DFT results

* wurtzite Al0.75Sc0.25N with Mg on 6.25% of the cation sites and compensating vacancies on 2.08% of the N sites, stress-free, one quasi-random Al33Sc12Mg3N47 cell, uniform polarization reversal through the layered hexagonal structure: r²SCAN+rVV10 transition-state cell volume normalized per cation site 21.75 Å^3, (c/a)_TS 1.299, calculated band gap Eg (at the transition state) 0.84 eV
* Ge-doped polar orthorhombic (Pca2_1) Hf0.5Zr0.5O2 with Ge on 3.12% of the cation sites and uncompensated vacancies on 3.12% of the O sites, stress-free, one quasi-random Zr16Hf15GeO62 cell: r²SCAN+rVV10 V per cation 33.58 Å^3, mean polar shift of the anions from ideal fluorite positions 0.262 Å
* Al-doped ferroelectric orthorhombic HfO2 (Pca2_1) with 12.5% of the cations substituted, the dopants clustered on neighboring sites and charge-compensating vacancies on 3.12% of the O sites, stress-free, Hf28Al4O62 cell, uniform polarization reversal through the tetragonal structure: r²SCAN+rVV10 (remark: the tetragonal structure is distorted) transition-state cell volume normalized per cation site 33.15 Å^3, calculated band gap Eg (at the transition state) 4.55 eV
* w-Al0.75Sc0.25N:Y with Y at 2.08% of cation sites, stress-free, one quasi-random Al35Sc12YN48 cell, lowest unconstrained path found for polarization reversal in 48 formula units: r²SCAN+rVV10 transition-state cell volume normalized per cation site 22.96 Å^3, (c/a)_TS 1.539, calculated band gap Eg (at the transition state) 3.32 eV
* polar orthorhombic (Pca21) Hf0.5Zr0.5O2 with Mg on 3.12% of the cation sites and compensating vacancies on 1.56% of the O sites, (111) film at +1% biaxial strain, one quasi-random Zr16Hf15MgO63 cell, uniform polarization reversal with the polar and spacer layers swapping roles: r²SCAN+rVV10 (remark: the band's highest image may be no saddle; another path to the same state is lower) transition-state cell volume normalized per cation site 35.20 Å^3, calculated band gap Eg (at the transition state) 4.37 eV
* wurtzite AlN with Mg on 16.7% of the cation sites and Zr on 16.7% of the cation sites, (0001) film at -1% biaxial strain, one quasi-random Al32Mg8Zr8N48 cell: r²SCAN+rVV10 V per cation 22.72 Å^3, c/a ratio 1.585, ⟨u⟩ 0.3860, mean in-plane stress (tensile positive) -3.3 GPa
* wurtzite GaN with Sc on 33.3% of the cation sites, (0001) film at -2% biaxial strain, one quasi-random Ga32Sc16N48 cell, uniform polarization reversal through the layered hexagonal structure: r²SCAN+rVV10 transition-state cell volume normalized per cation site 22.88 Å^3, (c/a)_TS 1.564, calculated band gap Eg (at the transition state) 2.72 eV
* planar-constrained hexagonal h-Al0.75Sc0.25N with 8.33% of the cations replaced by La, clamped to the wurtzite phase's (0001) plane at 0% biaxial strain, one quasi-random Al32Sc12La4N48 cell: r²SCAN+rVV10 V per cation 22.06 Å^3, c/a ratio 1.428, mean in-plane stress (tensile positive) -23.1 GPa
* HfO2 in the tetragonal P42/nmc phase with 6.25% aluminum and 6.25% vanadium substitution on the cation sublattice, stress-free, one quasi-random Hf28Al2V2O64 cell: r²SCAN+rVV10 (remark: the tetragonal cell is distorted, and is tetragonal only on average) V per cation 32.88 Å^3
* w-GaN:Lu with Lu at 16.7% of cation sites, (0001) film at -1% biaxial strain, one quasi-random Ga40Lu8N48 cell: r²SCAN+rVV10 V per cation 23.84 Å^3, c/a ratio 1.630, ⟨u⟩ 0.3777, mean in-plane stress (tensile positive) -3.6 GPa
* wurtzite AlN co-doped with Zn (16.7% of cation sites) and Ti (16.7% of cation sites), (0001) film at -2% biaxial strain, one quasi-random Al32Zn8Ti8N48 cell: r²SCAN+rVV10 V per cation 21.26 Å^3, c/a ratio 1.647, ⟨u⟩ 0.3763, mean in-plane stress (tensile positive) -8.3 GPa
* Ce-alloyed polar Pca2₁ ZrO2 with Ce on 3.12% of cation sites, stress-free, one quasi-random Zr31CeO64 cell, lowest unconstrained path found for polarization reversal in 32 formula units: r²SCAN+rVV10 transition-state cell volume normalized per cation site 34.20 Å^3, calculated band gap Eg (at the transition state) 2.60 eV
* polar orthorhombic (Pca21) ZrO2 with Ti on 6.25% of the cation sites, (111) film at +2% biaxial strain, one quasi-random Zr30Ti2O64 cell, uniform polarization reversal with oxygen crossing the cation planes, through Pbcm: r²SCAN+rVV10 transition-state cell volume normalized per cation site 33.80 Å^3, calculated band gap Eg (at the transition state) 3.45 eV
* ZrO2:Si (6.25 cat%) in the monoclinic P21/c phase, clamped to the polar phase's (111) plane at 0% biaxial strain, in its own lowest orientation, one quasi-random Zr30Si2O64 cell: r²SCAN+rVV10 (remark: the monoclinic phase is strongly distorted) V per cation 35.58 Å^3, mean in-plane stress (tensile positive) 3.6 GPa
* zincblende AlN with 50% Sc cation substitution, stress-free, one quasi-random Al24Sc24N48 cell: r²SCAN+rVV10 V per cation 24.55 Å^3
* Mg-doped polar orthorhombic ZrO2 (Pca2₁) with Mg on 6.25% of cation sites and charge-compensating vacancies on 3.12% of O sites, (001) film at 0% biaxial strain, one quasi-random Zr30Mg2O62 cell: r²SCAN+rVV10 (remark: the polar phase is strongly distorted) V per cation 33.79 Å^3, mean polar shift of the anions from ideal fluorite positions 0.205 Å, mean in-plane stress (tensile positive) 0.4 GPa